Q: What does rev-vdW-DF2 give for SiP<sub>2</sub>O<sub>6</sub>F<sub>2</sub> [P-3] (biaxially strained by -1.5% in the (0001) plane) (remark: doubtful)?
A: The orientationally averaged effective hole mass (harmonic average) is 3.056 m_e.

Q: What does DFT-r2SCAN give for Lu3CoO [R-3c]?
A: The formation energy per atom is -1.30 eV atom⁻¹.